DFT results

DFT-r2SCAN run on barium silver oxide (BaAgO2) (space group Cmcm) finished: optical reflectivity R at 450 nm = 16 %, optical reflectivity R at 550 nm = 34 %, optical reflectivity R at 633 nm = 41 %, optical reflectivity R at 650 nm = 42 %
r²SCAN+U run on U2(PO4)3 (space group Cc) finished: volume per atom = 17.4 Å3/atom
r²SCAN+rVV10 run on Tl2MgCl3F (space group Immm) finished: n(Tl 6s) per atom summed over filled states = 1.9, mean energy of the filled thallium 6s states measured from the valence band edge = -3.25 eV, n(Tl 6p) per atom summed over filled states = 0.6, mean energy of the filled thallium 6p states measured from the valence band edge = -2.86 eV, n(Cl 3p) per atom summed over filled states = 5.5, mean energy of the filled chlorine 3p states measured from the valence band edge = -2.26 eV
r²SCAN+rVV10 run on lanthanum gold antimonide (LaAuSb) (space group P3m1) finished: Fermi-level density of states g(EF) in the presence of SOC = 0.57 per eV per atom
r²SCAN shifted to the HSE06 gap run on CsClF2 (space group Pnnm) finished: a-axis refractive index at 589 nm = 1.66, refractive index n along [010] at λ = 589 nm = 1.58, real part of the refractive index for E ∥ c at 589 nm = 1.43
DFT-HSE06 run on LiAlH4 (space group I41/a) finished: calculated band gap = 5.03 eV
DFT-r2SCAN run on intermetallic SrIr2Zn (space group R-3m) finished: average interband contribution to Im(ε) in the 800–2500 nm range = 39
DFT-r2SCAN run on intermetallic Y4Ir2Ag (space group R-3m) finished: absorptive part of the interband relative permittivity at 0.5 eV = 37, absorptive part of the interband relative permittivity at 0.75 eV = 23, absorptive part of the interband relative permittivity at 1 eV = 16, absorptive part of the interband relative permittivity at 1.25 eV = 19, absorptive part of the interband relative permittivity at 1.5 eV = 17, absorptive part of the interband relative permittivity at 2 eV = 14
DFT-r2SCAN run on yttrium iridium germanide (YIrGe) (space group P4/nmm) finished: optical reflectivity R at 450 nm = 51 %, optical reflectivity R at 550 nm = 51 %, optical reflectivity R at 633 nm = 47 %, optical reflectivity R at 650 nm = 46 %
DFT-r2SCAN run on intermetallic YAuZn11 (space group C2/m) finished: Drude plasma energy ħΩ_p = 5.67 eV, root-mean-square Fermi velocity = 8.89 ×10⁵ m/s, interconnect figure of merit ρλ = 14.3 ×10⁻¹⁶ Ω m², lowest Drude plasma frequency = 5.01 eV, maximum plasma energy ħω_p = 6.57 eV, ρλ product along the best axis = 11.4 ×10⁻¹⁶ Ω m²
r²SCAN+rVV10 run on Tl2MnSb2S6 (space group C2/m) finished: principal component of the electric field gradient at the thallium site = -11.3 ×10²¹ V/m², asymmetry parameter of the electric field gradient at Tl = 0.16, principal component of the electric field gradient at the manganese site = -0.78 ×10²¹ V/m², asymmetry parameter of the electric field gradient at Mn = 0.27, Mn NQCC (absolute value) = 6.22 MHz, highest zero-field quadrupole resonance frequency of the Mn nuclei = 1.84 MHz
r²SCAN+rVV10 run on Rb2NaTl3Br6 (space group C2/m) finished: principal component of the electric field gradient at the rubidium site = 0.95 ×10²¹ V/m², asymmetry parameter of the electric field gradient at Rb = 0.86, Rb NQCC (absolute value) = 3.08 MHz, highest zero-field quadrupole resonance frequency of the Rb nuclei = 1.72 MHz, principal component of the electric field gradient at the sodium site = 0.35 ×10²¹ V/m², asymmetry parameter of the electric field gradient at Na = 0.38
DFT-r2SCAN run on cesium thallium beryllium fluoride (CsTlBe2F8) (space group C2/m) finished: average electron effective mass = 1.60 m_0
DFT-r2SCAN run on intermetallic Y3Pt2Al9 (space group Immm) finished: Drude plasma energy ħΩ_p = 3.75 eV, root-mean-square Fermi velocity = 5.53 ×10⁵ m/s, interconnect figure of merit ρλ = 20.5 ×10⁻¹⁶ Ω m², lowest Drude plasma frequency = 2.68 eV, maximum plasma energy ħω_p = 4.27 eV, ρλ product along the best axis = 15.9 ×10⁻¹⁶ Ω m²
r²SCAN+rVV10 shifted to the HSE06 gap run on bismuth gallium selenide (BiGaSe3) (space group Ama2) finished: a-axis refractive index at 589 nm = 3.53, refractive index n along [010] at λ = 589 nm = 3.58, real part of the refractive index for E ∥ c at 589 nm = 3.44
DFT-r2SCAN run on intermetallic SrNiPd2Ga4 (space group R-3m) finished: closest Ni–Ga contact distance = 2.52 Å, closest Pd–Ga contact distance = 2.55 Å, closest Sr–Ga contact distance = 3.23 Å
DFT-r2SCAN run on intermetallic MgZrPdAu (space group F-43m) finished: volume per atom = 18.0 Å3/atom
DFT-r2SCAN run on lanthanum aluminum oxide (LaAlO3) (space group P-1) finished: formation enthalpy = -3.53 eV atom⁻¹ [expt.: La2Al2O6 (R-3c): formation enthalpy = -3588 kJ/mol (298 K)]
DFT-r2SCAN run on intermetallic Ti4CoNi (space group P4/mmm) finished: ratio of absorption cross-section to particle volume for a small sphere suspended in water at wavelengths of 400 to 700 nm = 13 μm²/μm³, ratio of absorption cross-section to particle volume for a small sphere suspended in water at wavelengths of 700 to 1350 nm = 4.3 μm²/μm³
DFT-r2SCAN run on titanium zinc indium oxide (Ti4ZnInO2) (space group P-6m2) finished: PDOS(EF) of titanium 3d orbitals per eV per atom of Ti = 1.10, PDOS(EF) of zinc 3d orbitals per eV per atom of Zn = 0.035, PDOS(EF) of indium 5s orbitals per eV per atom of In = 0.014, PDOS(EF) of indium 5p orbitals per eV per atom of In = 0.14, PDOS(EF) of oxygen 2p orbitals per eV per atom of O = 0.11
r²SCAN+rVV10 run on barium manganese sulfide (Ba3MnS5) (space group I4/mcm) finished: hydrostatic pressure coefficient of the energy gap = -13.7 meV/GPa, calculated bandgap volume deformation potential αV = 0.61 eV, calculated dE_g^dir/d ln V = 0.77 eV, volume dependence of the magnetic moment, ∂ln m/∂ln V = 0.32, hydrostatic bulk modulus = 44.4 GPa
r²SCAN+rVV10 shifted to the HSE06 gap run on C17H15CuNO4 (space group P-1) finished: real part of the refractive index at 589 nm with the electric field 29° off the a axis = 1.54, n at 589 nm along the indicatrix axis 21° from the crystallographic c axis = 1.84, real part of the refractive index at 589 nm with the electric field 36° off the b axis = 1.97
r²SCAN shifted to the HSE06 gap run on Sr4N2IF (space group R-3m) finished: calculated absorption onset relative to the band gap = 0.16 eV, photon energy hν at the 10 per micron onset of direct absorption = 3.10 eV, α_direct at λ = 589 nm = 0.00 per μm, theoretical maximum power conversion efficiency of a 0.5 μm thick solar cell from direct absorption = 7.7 %
DFT-r2SCAN run on rhodium titanium sulfide (RhTi3S6) (space group R-3) finished: average interband contribution to Im(ε) in the 800–2500 nm range = 23